DFT results

crystal & symmetry & case & theory & remark & E_surf [J m⁻²] & experiment \\
\hline
Ca2Al2O5 & Ima2 & (110) surface & DFT-r2SCAN & - & 1.53 & - \\
Gd3BiO3 & C2/m & (31-2) face & r2SCAN+rVV10 & - & 0.90 & - \\
Ti3Rh5 & Pbam & (010) face & DFT-r2SCAN & - & 2.41 & - \\
AgCuAl2Se4 & I-42m & (001) face & DFT-r2SCAN & may be polar & 1.07 & - \\
EuSbO4 & P2_1/c & (100) face & r2SCAN+rVV10 & - & 1.20 & - \\
Mn2Ga2Si & P-3m1 & (01-12) face & DFT-r2SCAN & - & 1.19 & - \\
hematite (diiron trioxide) & - & (10-14) face & r2SCAN+U+rVV10 & - & 1.77 & Fe2O3 (R-3c): mean surface energy = 1.357 J/m² \\
Gd2HgS4 & I-42d & (310) face & DFT-r2SCAN & - & 0.60 & - \\